First-principles data

At the revPBE level, MgGePBi (R3m) (at 4 GPa) (remark: doubtful) shows an average DOS within approximately ±0.2 eV of the Fermi level of 0.333 states/eV per atom.

At the GFN1-xTB (tight binding) level, In8P3As5 (Pm, no. 6) (ordered Pm structure with 54% unlike-atom pairs) shows a cell volume per atom of 27.5 Å3/atom.